rutile TiO2 with 4 P for Ti and 1 Ti vacancy in 16 formula units, lowest arrangement found, stress-free, space group P1, the ideal rutile cell's axes a ≤ b, single domain at 0 K and fixed strain by DFT-LDA (remark: the same calculation in r2SCAN+rVV10 missed its lab check; the rutile cell can't hold a distortion that may lower it; the cell is polar, so this may be a frozen ferroelectric's response; undoped rutile TiO2 comes out much too soft) => lowest principal static permittivity 20.6, middle principal static permittivity 31.8, highest principal static permittivity 45.1
rutile TiO2 with 2 Ti replaced by In and 1 oxygen vacancy in a supercell of 24 formula units, most stable configuration found, fully relaxed cell, P1 symmetry, parent rutile axes a ≤ b, monodomain response at 0 K and fixed strain by DFT-LDA (remark: the same calculation in r2SCAN+rVV10 missed its lab check; the rutile cell can't hold a distortion that may lower it; the cell is polar, so this may be a frozen ferroelectric's response; undoped rutile TiO2 comes out much too soft) => lowest principal static permittivity 96.1, middle principal static permittivity 197, highest principal static permittivity 287
rutile-type TiO2 with 1 B and 1 Ta substituted on the Ti sublattice per 16-formula-unit cell, most stable configuration found, fully relaxed cell, P1 symmetry, parent rutile axes a ≤ b, monodomain response at 0 K and fixed strain by r²SCAN+rVV10 with PBEsol's Born charges and ε∞ (remark: this method missed its lab check; the rutile cell can't hold a distortion that may lower it; the cell is polar, so this may be a frozen ferroelectric's response; undoped rutile TiO2 comes out much too soft) => lowest principal static permittivity 121, middle principal static permittivity 143, highest principal static permittivity 175
anatase polymorph of TiO2 with substitution of 1 Ti by Gd and 1 O by F in every 16 formula units, lowest-energy arrangement found, relaxed stress-free, SG Pm, a ≤ b per the ideal anatase lattice, single domain at 0 K with strain fixed by r²SCAN+rVV10 with PBEsol's Born charges and ε∞ (remark: this method missed its lab check; functionals give different space groups; the cell is polar, so this may be a frozen ferroelectric's response) => lowest principal static permittivity 26.2, middle principal static permittivity 51.1, highest principal static permittivity 63.3